PBEsol (partly with r2SCAN force constants) + T-matrix and Boltzmann transport run on 3C-SiC (space group F-43m), Te on C's site, charge +1, 1 unpaired electron, no free-carrier scattering, 1e20 defects/cm³ (remark: the same calculation in r2SCAN missed its lab check on dopants that give free carriers; the defect's scattering is probably a little low; leaves out scattering by the defect's spin or reorientation) finished: mean defect-induced phonon scattering rate at 2 THz = 2.5 ns⁻¹, mean defect-induced phonon scattering rate at 3 THz = 56 ns⁻¹, mean defect-induced phonon scattering rate at 4 THz = 630 ns⁻¹, mean defect-induced phonon scattering rate at 6 THz = 71 ns⁻¹, mean defect-induced phonon scattering rate at 8 THz = 120 ns⁻¹, mean defect-induced phonon scattering rate at 12 THz = 120 ns⁻¹
HSE06 (partly with r2SCAN force constants) + T-matrix and Boltzmann transport run on C (space group Fd-3m), Zr on C's site, neutral, 1e20 defects/cm³ (remark: the same calculation in r2SCAN missed its lab check; from a small supercell, whose images affect the defect strongly) finished: mean defect-induced phonon scattering rate at 4 THz = 5.6 ns⁻¹, mean defect-induced phonon scattering rate at 6 THz = 280 ns⁻¹, mean defect-induced phonon scattering rate at 8 THz = 510 ns⁻¹, mean defect-induced phonon scattering rate at 12 THz = 85 ns⁻¹, mean defect-induced phonon scattering rate at 16 THz = 150 ns⁻¹, mean defect-induced phonon scattering rate at 24 THz = 150 ns⁻¹
r2SCAN + T-matrix and Boltzmann transport run on zinc-blende BP (space group F-43m), vacancy on P's site, charge +1, no free-carrier scattering, 1e20 defects/cm³ (remark: this method missed its lab check on dopants that give free carriers; a lower structure may have been missed; this charge state may not be the stable one) finished: mean defect-induced phonon scattering rate at 1.5 THz = 0.27 ns⁻¹, mean defect-induced phonon scattering rate at 2 THz = 0.89 ns⁻¹, mean defect-induced phonon scattering rate at 3 THz = 5.0 ns⁻¹, mean defect-induced phonon scattering rate at 4 THz = 18 ns⁻¹, mean defect-induced phonon scattering rate at 6 THz = 140 ns⁻¹, mean defect-induced phonon scattering rate at 8 THz = 180 ns⁻¹
HSE06 (partly with r2SCAN force constants) + T-matrix and Boltzmann transport run on α-Al2O3 (space group R-3c), Ce on Al's site, charge +1, no free-carrier scattering, 1e20 defects/cm³ (remark: the same calculation in r2SCAN missed its lab check on dopants that give free carriers; the defect's scattering is probably a little low) finished: mean defect-induced phonon scattering rate at 2 THz = 4.7 ns⁻¹, mean defect-induced phonon scattering rate at 3 THz = 280 ns⁻¹, mean defect-induced phonon scattering rate at 4 THz = 390 ns⁻¹, mean defect-induced phonon scattering rate at 6 THz = 140 ns⁻¹, mean defect-induced phonon scattering rate at 8 THz = 160 ns⁻¹, mean defect-induced phonon scattering rate at 12 THz = 190 ns⁻¹